rev-vdW-DF2 gives AlHF₂* dissociation to AlHF* + F* at the (110) surface of tungsten an Al-F bond length in the transition state (breaking bond) of 3.18 angstrom, a magnitude of the imaginary vibrational wavenumber at the saddle point, slab kept rigid of 76 cm^-1, a total net Bader charge of the adsorbed species in the TS geometry of -0.48 e and a zero-point vibrational energy correction to the forward reaction barrier of -0.02 eV.
detailed balance with unit sticking on r2SCAN+rVV10//rev-vdW-DF2 predicts that SiHCl3 adsorbed on Si/Ti-terminated Ti5Si3(0001) (remark: the same calculation in rev-vdW-DF2 missed its lab check on binding energies; run without spin, with rev-vdW-DF2's change with spin added; the program warned about an electronic state) has a desorption rate constant at 200 °C, log10(k/s⁻¹) of -11.1, a desorption rate constant at 300 °C, log10(k/s⁻¹) of -6.3 and a desorption rate constant at 400 °C, log10(k/s⁻¹) of -2.9.
r2SCAN+rVV10 predicts that the reaction GeH4(g) → GeH3* + H* (dissociative adsorption) at the two atoms of one dimer (bare Si and bare Si) on otherwise Br-covered Si(001)-2×1 (2.36 nm² cell) has a ZPE correction to the activation barrier, relative to the adsorbed state of -0.03 eV, a ΔZPE of the transition state relative to the separated reactants of 0.01 eV, a zero-point correction to E_ads before reaction of 0.04 eV and a change in the product's energy relative to the separated reactants on including ZPE of 0.07 eV.
harmonic transition-state theory on rev-vdW-DF2 predicts that the surface reaction O₂(ad) → 2 O(ad) on Rh(111) with coadsorbed CO (6.0 nm⁻²) (surface cell area 1.01 nm²) (remark: this method missed its lab check on clean surfaces' barriers; any barrier to entering the layer is left out) has a log10(reaction probability per collision from the gas) at 300 °C, site blocking by the layer ignored of 0.0.
HSE06 (partly with r2SCAN force constants) + T-matrix and Boltzmann transport gives manganese incorporated on the carbon sublattice in β-SiC (defect charge +1, 2S = 2, off-center Mn (vacancy-interstitial-like geometry), n_def = 1×10²⁰ cm⁻³, phonon-carrier scattering not included) (remark: the same calculation in r2SCAN missed its lab check on dopants that give free carriers; leaves out scattering by the defect's spin or reorientation; may not be converged in the phonon mesh; from a small supercell, whose images affect the defect strongly) a lattice thermal conductivity at room temperature with defect scattering from the mass difference only of 289 W/m-K.
r2SCAN + transition-state theory gives V_O in amorphous In-Zn-O (In:Zn = 1:1 at. ratio) (162-atom model no. 4) (remark: a learned potential made the glass; not checked against measurements) a base-10 logarithm of the defect diffusivity in cm²/s at 100 °C in the +2 charge state of -19.0, a base-10 logarithm of the defect diffusivity in cm²/s at 200 °C in the +2 charge state of -15.2, a base-10 logarithm of the defect diffusivity in cm²/s at 300 °C in the +2 charge state of -12.8 and a base-10 logarithm of the defect diffusivity in cm²/s at 400 °C in the +2 charge state of -11.2.
DFT-r2SCAN predicts that TaN (Fm-3m) (in tension along [111], other stresses relaxed) (remark: in r2SCAN the structure is unstable, or nearly so, even before it's strained) has a lateral strain in the [11̄0] direction at 1% elongation of -0.4 %, a lateral strain in the [11̄0] direction at 2.5% elongation of -1.1 %, a lateral strain in the [11̄0] direction at 5% elongation of -2.1 %, a lateral strain in the [11̄0] direction at 7.5% elongation of -3.0 %, a lateral strain in the [11̄0] direction at 10% elongation of -3.9 % and a lateral strain in the [11̄0] direction at 12.5% elongation of -4.8 %.
ωB97M-V/SMD//B3LYP-D4 gives the first intermediate in the aqueous cleavage of the Si-O bond of SiH2(OH)-OSiH3 (a cluster model of hydrogen silsesquioxane) by HF with H3O⁺ (3 further explicit waters, etchant at 1 mol/L, its parts already together, associative path; at this point: adduct) a Wiberg bond order (WBO) of the silicon–oxygen bond to the leaving group of 0.65, an IAO charge on the central Si atom of 1.40 e, an IAO-derived partial atomic charge on the O being displaced of -0.99 e and a Wiberg bond index (WBI) for the new Si-F bond of 0.50.
RPBE gives hydrogen at an interstitial site in hexagonal BN (at the measured lattice, charge +1, C3v symmetry, local vibrational mode: the only one, mainly a stretch of N-H) a harmonic frequency of 3102 cm^-1.
PBE0-D3(BJ)//ωB97X-D3(BJ) predicts that the gas-phase dissociative ionization e⁻ + Ir(PH3) → Ir + PH3⁺ + 2 e⁻ (remark: not checked against measurements; includes a large, rough spin-orbit shift) has a thermochemical threshold E_th(0 K) of 11.82 eV.
transition-state theory on r2SCAN+rVV10 predicts that the reaction Si-O + HF → Si-F + H-O of one molecule with one Si-O bond in non-crystalline Hf₂Si₂O₅N₂ (at one 1.64 Å bond picked for a low transition state and for a low product, with the attacked Si bonded to 3 O and 1 N, and the leaving O to 1 Si and 2 Hf at angles of 90° and 138° to the bond) (remark: not checked against measurements; a learned potential made the glass; other bonds change too; may be several orders of magnitude too high; the search is unsure in glasses with a metal; rough, as the saddle's unstable mode wasn't resolved; the attacked bond doesn't fully break; no tunnelling or back reaction) has a lg k at 25 °C (rate constant k in s⁻¹, reactant molecule already beside the bond) of 11.3 and a log₁₀ k_eff (effective rate per bond in s⁻¹, equilibrium with 1 bar gas, 25 °C) of 11.3.
HSE06-D3(BJ)//r2SCAN+rVV10 predicts that the reaction O-H* + Hf(NEtMe)4 → O-Hf(NEtMe)3* + HNEtMe (Hf(NEtMe)4 = tetrakis(ethylmethylamido)hafnium) on dehydrated amorphous SiO₂ with 1.4 free OH groups per nm² and strained, exposed Si atoms (1.45 nm² supercell) (remark: not checked against measurements; one patch of a glass that a learned potential made; the path is probably at a poor site; the slab has a lower form) has a ΔE_rxn (separated reactants → adsorbed products) of -2.37 eV, a reaction energy to the fully separated products, referenced to the separated reactants of -1.89 eV and a product desorption energy of 0.48 eV.
r2SCAN+rVV10 predicts that oxygen-deficient antipolar Pbca Hf₀.₅Zr₀.₅O₂ with cation fractions of 6.25% Y and 3.12% Ge compensated by vacancies at 1.56% of the oxygen positions (fully relaxed, single Zr₁₅Hf₁₄Y₂GeO₆₃ SQS) (remark: not checked against measurements) has a smallest pseudocubic lattice constant of 5.035 angstrom, a middle pseudocubic lattice parameter of 5.066 angstrom and a pseudocubic long-axis length of 5.245 angstrom.
DFT-r2SCAN gives an W atom inserted into amorphous Ta₅₀C₂₅N₂₅ (atom relaxed after insertion at the largest voids, unweighted mean over sites) (remark: a learned potential made the glass) a net Bader charge on W at the saddle point of the lowest-barrier jump of 0.58 e, a W Bader volume in the transition state for the lowest-barrier migration hop of 16.1 Å³, a magnetic moment of W at the saddle point of the jump with the lowest migration barrier of 0.0 μB and a first-neighbor distance of W at the saddle of the hop with the lowest activation energy of 2.02 angstrom.
harmonic transition-state theory on r2SCAN+rVV10//rev-vdW-DF2 predicts that the elementary step cyclo[CH₂CH₂CH₂CHCH]* → cyclo[CH₂CH₂CHCHCH]* + H* over Si-terminated RhSi(011) (MnP structure, lattice parameters b < a < c) (remark: the same calculation in rev-vdW-DF2 missed its lab check on barriers) has a base-10 logarithm of the forward reaction rate constant in s⁻¹ at 200 °C of 7.4, a base-10 logarithm of the forward reaction rate constant in s⁻¹ at 300 °C of 8.5, a base-10 logarithm of the forward reaction rate constant in s⁻¹ at 400 °C of 9.3, a log10(k_rev/s⁻¹) at 300 °C, per site at unit coverages of 6.7 and a log₁₀ of the surface reaction probability per collision from the gas phase at 300 °C of -0.1.
LAK on r2SCAN geometries gives a Zn atom (bonded to 5 O; 3.94 Å from the defect) at interstitial H (charge -1; as a hydroxyl; nearest metals Zn at 2.2 Å, Zn at 2.4 Å, Zn at 2.4 Å, Ga at 2.6 Å and In at 2.9 Å) in amorphous mixed oxide of indium, gallium and zinc in the atomic proportions 1:1:4 (remark: such values missed their lab check; a learned potential made the glass; it may ionize in a larger cell; metals trap two of the electrons, and in HSE06 such forms are almost never as stable as charge +1) a ⁶⁷Zn quadrupole coupling constant (C_Q) of -26.7 MHz.
TASK on r2SCAN geometries predicts that Si-doped β-Ga₂O₃ (C2/m, 2.5% of Ga sites substituted, 9.5×10²⁰ cm⁻³) (charge-neutral periodic doping, site bonded to 4 oxygen atoms, cell fixed to the undoped r2SCAN lattice, no spin-orbit interaction) (remark: the same calculation in HSE06 missed its lab check) has a band-filling shift of the absorption edge for as many electrons in the rigid bands of the dopant-free host of 0.982 eV, a m*_opt (undoped host, rigid bands, same electron concentration) of 0.438 m₀ and an unscreened Drude plasma frequency of the pure host with equivalent rigid-band electron doping of 1.73 eV.
r2SCAN+rVV10 gives isolated Ni atom on free-standing monolayer 1H-MoS₂ with one ring bounded by three vacant S columns (in its adsorbed configuration) a net Bader charge of Ni of -0.16 e, a Hirshfeld spin moment of Ni of 0.57 μB, a net magnetic moment (spin) of 2 μB and a nearest-neighbor Ni–Mo distance of 2.41 angstrom.
DFT-r2SCAN predicts that an In atom (bonded to 5 O; to 6 O without the defect; 2.52 Å from the defect) at an O vacancy (charge +2; the missing O was bonded to 3 In; nearest metals In at 2.5 Å, In at 2.7 Å, In at 2.8 Å, In at 2.9 Å and In at 3.6 Å) in amorphous In2O3 (remark: not checked against measurements; a learned potential made the glass; without the cell's charged background, about 0.2 eV higher per unit of positive charge; with the core hole its sign may differ) has an initial-state In 1s core-level binding energy shift relative to the In average in the defect-free film of 0.49 eV and an In 1s BE shift (initial state only, same atom, defective minus pristine) of 0.28 eV.
DFT-r2SCAN gives an O atom (bonded to 1 Ga and 3 Zn; to 1 In, 1 Ga and 2 Zn without the defect; 3.60 Å from the defect) at interstitial H (charge -1; as a hydroxyl; nearest metals Zn at 2.4 Å, Zn at 2.5 Å, Zn at 2.6 Å, Ga at 2.6 Å and Zn at 3.0 Å) in amorphous mixed oxide of indium, gallium and zinc in the atomic proportions 1:3:6 (remark: not checked against measurements; a learned potential made the glass; metals trap two of the electrons, and in HSE06 such forms are almost never as stable as charge +1; includes a lasting rearrangement of the glass; without the cell's charged background, about 0.2 eV higher per unit of positive charge; with the core hole its sign may differ) an initial-state O 1s core-level binding energy shift relative to the O average in the defect-free film of 0.33 eV and an O 1s BE shift (initial state only, same atom, defective minus pristine) of 0.23 eV.
RPBE//rev-vdW-DF2 gives the dissociation of adsorbed CH₃CH₂OH into adsorbed CH₂CH₂OH and H on F-precovered Ir(111) (11.6 F atoms per nm²) (surface cell area 1.03 nm²) (remark: not checked against measurements) a ΔE of reaction with adsorbates at infinite separation of 0.20 eV.
rev-vdW-DF2 predicts that decomposition of surface-bound cyclo[CH(SiH₃)CHCHCHCH] to surface cyclopentadienyl and surface SiH₃ on CoSi₂(110) terminated by both Co and Si (remark: not checked against measurements) has a ΔE of reaction with adsorbates at infinite separation of -0.71 eV.
r2SCAN + transition-state theory predicts that V_O in amorphous In-Zn-O (In:Zn = 5:1 at. ratio) (174-atom model no. 5) (remark: a learned potential made the glass; not checked against measurements; corrected for the glass's own relaxation) has an activation energy of the defect's diffusivity at charge +2, 100 to 400 °C of 1.00 eV and a log10 D_0 (cm²/s), q = +2, 100–400 °C of -2.1.
r2SCAN with HSE06 band edges predicts that zinc incorporated on the cerium sublattice in ceria (CeO₂) (Fm3̄m) (atoms exchanged with reservoirs of the pure elements) (remark: not checked against measurements) has a defect formation energy E^f for a mid-gap Fermi level of 10.17 eV and a thermodynamically stable charge state at E_F = E_VBM + E_g/2 of -2 e.
RPBE on r2SCAN+rVV10 geometries predicts that Ag (single atom) / free-standing pristine 1L 1H-MoSe₂ (remark: not checked against measurements) has a ΔE‡ for passage through the sheet, relative to the landing site of 4.73 eV.
ωB97M-V/SMD//B3LYP-D4 gives the second intermediate in the aqueous cleavage of the Sn-O bond of Sn(OH)3-OGa(OH)2(H2O) (a cluster model of an oxide of In, Ga, Zn or Sn, such as IGZO or ITO) by H3PO4 (3 further explicit waters, etchant at 1 mol/L, a path on which the metal first binds the new group; at this point: with the bond whole and a new group other than water on the metal) a Wiberg bond order (WBO) of the tin–oxygen bond to the leaving group of 0.38, an IAO charge on the central Sn atom of 1.97 e and an IAO-derived partial atomic charge on the O being displaced of -0.83 e.
DFT-PBEsol predicts that a SrTiO₃–BaZrO₃ perovskite superlattice with (111) orientation (repeat unit of 3 then 1 cation planes, zero applied stress, P1 symmetry, axes a ≤ b ≤ c of the pseudocubic cell) (remark: not checked against measurements; functionals disagree on how polar it is; its symmetry isn't settled; omits the quantum motion that keeps real SrTiO3 non-polar) has an average polar displacement of Ti along a of 0.028 angstrom, a mean Ti polar displacement along the b axis of 0.034 angstrom and an average Ti polar off-centering along c of 0.030 angstrom.
rev-vdW-DF2//r2SCAN+rVV10 predicts that the reaction Mo(C6H6)2 → C12H11Mo* + H* (by C-H scission) on amorphous WO₃ with an OH density of 4.1 nm⁻², as a model of native W oxide (1.46 nm² supercell) (remark: r2SCAN+rVV10 missed its lab check on barriers; a higher saddle may lie on the way; a lower path may exist; a structure isn't fully relaxed; one patch of a glass that a learned potential made; the path was followed in a higher electronic state) has a ΔE_TS (vs. separated reactants) of 0.35 eV.
DFT-r2SCAN gives substitutional C (C_Al) in the off-centre configuration in Al₃Pt₂ (P3̄m1) (Al (1a) site) (remark: not checked against measurements) an E_f − E_f,min for C sites, Pt-rich limit bounded by zero native defect formation energy of 0.25 eV, an E_f − E_f,min for C sites, Al-rich limit bounded by zero native defect formation energy of 3.68 eV and a formation energy above that of the most favorable C site, for chemical potentials at the middle of their allowed range of 1.51 eV.
B3LYP-D4/C-PCM predicts that Si–O bond cleavage in Si(OSiH₃)₂(OH)-OSiH₃ (SiO₂ cluster model) by HO₂⁻ in aqueous solution with the anion's O–O bond left intact (3 extra explicit H2O, [etchant] = 1 M, associative pathway) (remark: this method missed its lab check) has a Gibbs free energy increase at 25 °C between the two points that define the ωB97M-V barrier of 75.7 kJ/mol.
r2SCAN+rVV10 with spin–orbit coupling gives oxygen atom replacing selenium in a free-standing 1T-PtSe₂ monolayer (remark: such values missed their lab check) a charge-state transition level (0/-) referenced to the VBM of 1.65 eV, a charge-state transition level (0/-) under the CBM of -0.25 eV and a charge-state transition energy E(0/-1) on the absolute vacuum scale of -4.10 eV.
DFT-r2SCAN gives zincblende Al₀.₈₃Sc₀.₁₇N with 2.08% La cation substitution (fully relaxed, single Al₃₉Sc₈LaN₄₈ SQS) (remark: not checked against measurements) a relative energy with respect to the wurtzite phase of 74.5 meV per formula unit.